First-principles data

Q: What does DFT-PBEsol give for Pt6CoSi (space group P4/mmm) (at 1.5 GPa)?
A: The lattice constant a is 3.837 Å, the lattice constant c is 7.699 Å, the density is 18.42 g/cm³, the mean distance to the nearest neighbour is 2.713 Å and the mean distance from the Co site to its 12 nearest neighbours is 2.715 Å.

Task: estimate the DFT-PBE result for monoclinic Ni1 Pt3 Si4 (space group Pm).
Answer: lattice constant a 5.502 Å, lattice constant b 3.572 Å, lattice constant c 5.942 Å, density 10.75 g/cm³, mean distance to the nearest neighbour 2.390 Å and β of the conventional cell 90.20 °

Q: What does DFT-PBEsol give for orthorhombic ordered Si0.5Ge0.5 (space group Pmma)?
A: The lattice constant a is 3.926 Å, the lattice constant b is 3.936 Å, the lattice constant c is 5.550 Å, the density is 3.900 g/cm³, the mean distance to the nearest neighbour is 2.388 Å and the shortest distance from Si to its first shell of neighbours is 2.369 Å.

Task: estimate the DFT (LDA) result for orthorhombic ordered Hf0.25Ti0.75O2 (space group C222) (-1.2% uniaxial strain along [010]).
Answer: lattice constant a 5.378 Å, lattice constant b 9.637 Å, lattice constant c 5.385 Å, density 5.355 g/cm³, mean distance to the nearest neighbour 1.925 Å and shortest distance from Ti to its first shell of neighbours 1.899 Å